Crystal  Symmetry  Method  Remark  E_form [eV atom⁻¹]
TiZrCrMo3  R3m, #160  PET-OMat-S (machine-learned potential)  -  -0.04
Ti2NSb  P6_3/mmc, #194  PET-OMat-S (machine-learned potential)  -  -1.06
Ti2CSb  P6_3/mmc, #194  RPA@r2SCAN  -  -0.76
HfZr4Zn3  P4/mmm  DFT (PBEsol)  -  -0.21
In2GaAl3P6  C222, #21  DFT (PBEsol)  -  -0.42
InAlSe3  Cc  DFT (PBEsol)  -  -0.65
CsKH2Br4  I422  r2SCAN+SOC  -  -1.25
SrAu2Sn  R-3m, #166  DFT (LDA)  -  -0.56
SrCuIrGe2  I-4m2, #119  hybrid DFT (HSE06)  -  -0.46
CaMgZnAl  F-43m  DFT (LDA)  -  -0.18
In4GaAs4Sb  I-4m2, #119  PET-OMAD-S (machine-learned potential)  -  -0.17
HfTa2N  P4/nmm, #129  hybrid DFT (HSE06)  -  -0.87
Mg6ZrO8  Fm-3m, #225  DFT (r2SCAN)  -  -2.99
Ag2SnCdCl6  R3, #146  hybrid DFT (HSE06)  -  -0.91
Zn3Si  Pmm2, #25  hybrid DFT (HSE06)  -  0.25
Ti6HfAl  P-6m2, #187  DFT (r2SCAN)  -  -0.07
Ag2Ga3  P-3m1, #164  DFT (PBEsol)  -  0.05
Hf4AuGa  I422  AM05  -  -0.38
Ti2Se  P6_3/mmc, #194  mBEEF  -  -0.72
Hg6SSe2Te3  P3m1  WC  doubtful: it includes the strain energy of another functional's geometry  -0.18
Hg4MgS4Te  Imm2, #44  DFT (r2SCAN)  -  -0.48
NaBa2TlI6  R3, #146  PET-MAD-S 1.6 (machine-learned potential)  -  -1.81
Ag2ScInS4  I-4, #82  r2SCAN+rVV10  -  -0.97
CdHg4SeS2Te2  Cm, #8  DFT (PBEsol)  -  -0.22